First-principles data

Q: What does PBEsol give for cubic CeAu2Mg (Fm-3m) (remark: doubtful: the average over energy may be far from the value at the Fermi level itself, and can even change the other way)?
A: The electronic density of states near the Fermi level (within about 0.2 eV) is 2.110 states/eV per atom.

Task: estimate the r2SCAN result for trigonal Mg2BeHg3Te6 (P3m1).
Answer: hole conductivity effective mass (directional harmonic mean) 0.126 m₀

Q: What does MACE-MPA-0 (machine-learned potential) give for monoclinic Y2AuZn (Pm) (remark: doubtful; without LO-TO splitting)?
A: The ω_max(Γ) is 139 cm^-1.

Q: What does HSE06 give for TiMoSi2C4 (P3m1) (at 16 GPa)?
A: The lowest q = 0 optical phonon frequency ν_opt (minus sign if imaginary) is 103.5 cm^-1.

Q: What does PBEsol give for rhombohedral YPd2Al (R-3m)?
A: The elastic constant C13 is 71.09 GPa, the elastic constant C33 is 103.9 GPa, the elastic constant C44 is 38.47 GPa, the direction-averaged ω_p is 6.156 eV, the free-carrier plasma energy in the ab plane is 6.853 eV and the c-axis Drude plasma frequency is 4.445 eV.

Q: What does HSE06 give for stannite-type copper cadmium tin sulphide (pressure: 1.5 GPa)?
A: The computed bandgap is 1.22 eV.
Experiment gives Cu2CdSnS4 (stannite, I-42m) at ambient pressure a band gap of 1.29 eV (direct).

Q: What does PBEsol give for orthorhombic BaAg2SiS4 (I222) (remark: doubtful)?
A: The mean electronic dielectric constant ε_∞ is 6.733 and the polarization-averaged long-wavelength refractive index is 2.595.

Q: What does PBEsol give for Sc2S3 (C2/m) (-2.25% uniaxial strain along [010], other dimensions held)?
A: The lowest q = 0 optical phonon frequency ν_opt (minus sign if imaginary) is 81.33 cm^-1.

Task: estimate the r2SCAN result for monoclinic Ag4Ti2SeSTe4 (Cm).
Answer: hole conductivity effective mass (directional harmonic mean) 0.499 m₀ and highest Gamma-point phonon wavenumber of the calculated cell 359.4 cm^-1

Task: estimate the DD-r²SCANH result for trigonal Li2HfI6 (P-31m).
Answer: computed lowest direct bandgap 3.986 eV

Task: estimate the GLLB-SC result for tetragonal BaAg2S2 (I4/mmm).
Answer: computed bandgap 2.19 eV

Q: What does LDA give for hexagonal PtNi2Cu3 (P-6m2) (remark: without LO-TO splitting)?
A: The ω_max(Γ) is 301 cm^-1.

Task: estimate the PET-MAD-S 1.6 (machine-learned potential) result for tetragonal Al2LaPtGa (I4mm).
Answer: lowest q = 0 optical phonon frequency ν_opt (minus sign if imaginary) 77.05 cm^-1

Task: estimate the PBEsol result for tetragonal GaAlP2 (P-4m2) ((001) in-plane biaxial strain of -0.5%).
Answer: energy relative to the unstrained structure 0.466 meV/atom and mean biaxial stress (tension positive) -0.676 GPa

Task: estimate the LDA result for trigonal NbMoS3Se (P3m1) (remark: doubtful: it includes the strain energy of another functional's geometry).
Answer: E_f -1.02 eV atom⁻¹

Q: What does PBEsol give for tetragonal potassium azide (-3% strain applied along the [100] axis)?
A: The static dielectric constant ε_0 is 5.7.
When unstrained KN3 (I4/mcm) is measured, the static permittivity is 6.9.

Task: estimate the HISS result for rhombohedral In3Te4 (R-3m) (+1% biaxial (0001) strain at constant perpendicular cell length).
Answer: electronic density of states near the Fermi level (within about 0.2 eV) 0.193 states/eV per atom

Task: estimate the PBEsol result for chalcopyrite CuBSe2 (I-42d).
Answer: G_Hill 52.42 GPa, Hill-averaged Young's modulus 134.1 GPa, elastic constant C11 152.5 GPa, elastic constant C12 77.34 GPa, elastic constant C13 78.07 GPa and elastic constant C33 139.7 GPa

Q: What does PBEsol give for cubic trihafnium tetranitride (I-43d) (-1.5% strain applied along the [110] axis)?
A: The energy relative to the unstrained structure is 2.903 meV/atom and the tension-positive uniaxial stress is -6.047 GPa.

Task: estimate the HSE06+D3(BJ) result for monoclinic AlInSi2S6 (Cm) (remark: without LO-TO splitting).
Answer: ω_max(Γ) 604 cm^-1

Task: estimate the HSE06 result for Y3Ag2Ga (P4/mmm).
Answer: computed bandgap 0.00 eV

Q: What does MACE-MPA-0 (machine-learned potential) give for orthorhombic Cu2IrAg (Pmmm)?
A: The lowest q = 0 optical phonon frequency ν_opt (minus sign if imaginary) is 79.98 cm^-1.

Q: What does M11 give for HgPbSe2 (P-4m2) (+3% biaxial strain in the (110) plane)?
A: The computed bandgap is 4.48 eV.

Q: What does PBEsol give for cubic Cs2KMoF6 (Fm-3m)?
A: The highest Gamma-point phonon wavenumber of the calculated cell is 524.3 cm^-1.

Task: estimate the r2SCAN result for monoclinic Ba2SrAu3O6 (C2/m).
Answer: cell volume per atom 22.1 Å³ per atom

Task: estimate the PET-MAD-S 1.6 (machine-learned potential) result for Mo6RuAl (Pm-3).
Answer: polycrystalline longitudinal sound velocity 6.171 km s⁻¹, polycrystalline shear wave velocity 3.464 km s⁻¹ and elastic Debye temperature θ_D 463.7 K

Task: estimate the rSCAN result for rhombohedral CaSnTe2 (R-3m).
Answer: hole conductivity effective mass (directional harmonic mean) 0.242 m₀

Task: estimate the r2SCAN result for hexagonal Li3P (P63/mmc) (at 6 GPa).
Answer: lattice constant a 4.064 angstrom, crystallographic density D_x 1.669 g cm⁻³, mean nearest-neighbor separation 2.363 angstrom, shortest center-to-vertex distance in the P coordination polyhedron 2.346 angstrom, d_max from P to its first coordination shell 2.631 angstrom and relative change in volume ΔV/V_0 -11.21 %
In the lab, Li3P (Na3As type, P63/mmc) at ambient pressure shows a = 4.273 Å. In the lab, Li3P (hexagonal, P63/mmc) at ambient pressure shows a density of 1.43 g/cm³.

Q: What does PET-OMat-S (machine-learned potential) give for rhombohedral RbYTe2 (R-3m)?
A: The elastic constant C44 is 17.22 GPa, the Poisson's ratio from the Hill-averaged bulk and shear moduli is 0.246, the polycrystalline longitudinal sound velocity is 3.220 km s⁻¹, the polycrystalline shear wave velocity is 1.869 km s⁻¹ and the elastic Debye temperature θ_D is 183.6 K.

Q: What does PBEsol give for orthorhombic Be2Zn2S3Te (Amm2) (pressure: 4 GPa)?
A: The lowest q = 0 optical phonon frequency ν_opt (minus sign if imaginary) is 69.28 cm^-1, the mean electronic dielectric constant ε_∞ is 6.567 and the polarization-averaged long-wavelength refractive index is 2.562.

Q: What does SCAN+rVV10 give for rhombohedral CoAlF6 (R-3)?
A: The computed bandgap is 0.00 eV.

Q: What does r2SCAN give for monoclinic Al3BNP3 (Cm)?
A: The cell volume per atom is 15.6 Å³ per atom.